When alpha-ThSi2-type LaSi2 (I41/amd) is calculated with isotropic Eliashberg theory in PBEsol, the superconducting transition temperature from isotropic Eliashberg theory is 2.2 K. Measurements on it find a superconducting temperature of 2.3 K (tetragonal).
We ran isotropic Eliashberg theory in r²SCAN on Pd2CuH2 (I4/mmm, #139) and found that its superconducting transition temperature from isotropic Eliashberg theory is 4.6 K.